With DFT-r2SCAN, we obtain for Rb₃Ag₂HAs₄O₁₄ (space group P1̄, #2) an electron DOS mass mde of 10 m0, a 300 K effective density of conduction-band states NC of 8.4e+20 cm⁻³, an energy difference from the first conduction band to the next with the same spin of 0.00 eV, an effective mass (holes) of 4.8 m0, a valence band DOS mass of 12 m0 and an effective DOS Nv (T = 300 K) of 1e+21 cm⁻³.
Calculations on YHfCo₁₀ (space group Pmmm, #47) with DFT-r2SCAN yield a magnetic moment per atom of 1.3 Bohr magnetons per atom.